First-principles data

| crystal | case | functional | remark | result |
|---|---|---|---|---|
| bare Rh(111) | band of the rock of CH3 bonded to two Rh (the higher in wavenumber of 2 such; one mode per cell) at the reacting site after the step AlMe3 → AlMe2* + Me*, 1.0 nm² cell | r2SCAN+rVV10 | such values missed their lab check in r2SCAN+rVV10; the product may have lower forms | harmonic wavenumber 796 cm-1; harmonic wavenumber with D in place of H 586 cm-1 |
| clean Ru(0001) | band of the antisymmetric C-H stretch of CH3 bonded to three Ru (2 modes per cell) at the reacting site before the step Me* → CH2* + H* (earlier: Me is adsorbed alone), 1.0 nm² per periodic cell | r2SCAN+rVV10 | such values missed their lab check in r2SCAN+rVV10 | harmonic wavenumber (intensity-weighted mean) 2839 cm-1; anharmonic wavenumber (Morse estimate) 2693 cm-1; harmonic wavenumber with D in place of H 2095 cm-1 |